1. HgZnSSe (P3m1): GGA-PBEsol shear modulus (Hill average) 20.78 GPa, Young's modulus (Hill average) 56.06 GPa, elastic constant C11 88.14 GPa, elastic constant C12 49.25 GPa, elastic constant C13 42.53 GPa
2. SnHgSTe (No. 25): PET-OMAD-S (machine-learned potential) shear modulus (Hill average) 17.47 GPa, Young's modulus (Hill average) 44.36 GPa, Poisson's ratio (Hill average) 0.270, longitudinal speed of sound in a polycrystal 2.745 km/s, transverse speed of sound in a polycrystal 1.542 km/s, elastic Debye temperature 170.1 K
3. Fe2PtPd9 (P4/mmm): MACE-MPA-0 (machine-learned potential) shear modulus (Hill average) 71.04 GPa, Young's modulus (Hill average) 187.7 GPa, elastic constant C11 229.0 GPa, elastic constant C12 148.9 GPa, elastic constant C13 145.1 GPa, elastic constant C33 234.0 GPa
4. ordered Cs₀.₅K₀.₅Cl (No. 166), under an applied pressure of 2 GPa: PET-OMAD-S (machine-learned potential) shear modulus (Hill average) 9.16 GPa, Young's modulus (Hill average) 24.53 GPa, elastic constant C11 36.61 GPa, elastic constant C12 15.09 GPa, elastic constant C13 23.07 GPa, elastic constant C33 32.88 GPa
5. Cr₂W₃N₅ (No. 187): PET-OMat-S (machine-learned potential) shear modulus (Hill average) 89.33 GPa, Young's modulus (Hill average) 237.6 GPa, elastic constant C11 460.0 GPa, elastic constant C12 119.3 GPa, elastic constant C13 91.93 GPa, elastic constant C33 570.0 GPa
6. Pd₃PtNi₈ (No. 12): EAM (force field) shear modulus (Hill average) 58.71 GPa, Young's modulus (Hill average) 158.3 GPa
7. Sn₂GeSb (No. 8): PET-MAD-S 1.6 (machine-learned potential) shear modulus (Hill average) 20.12 GPa, Young's modulus (Hill average) 53.69 GPa, Poisson's ratio (Hill average) 0.334, longitudinal speed of sound in a polycrystal 3.424 km/s, transverse speed of sound in a polycrystal 1.709 km/s, elastic Debye temperature 192.7 K
8. CaPb₂PSb (No. 156): GGA-PBEsol shear modulus (Hill average) 15.36 GPa, Young's modulus (Hill average) 39.84 GPa, elastic constant C11 63.21 GPa, elastic constant C12 26.22 GPa, elastic constant C13 18.65 GPa, elastic constant C33 46.23 GPa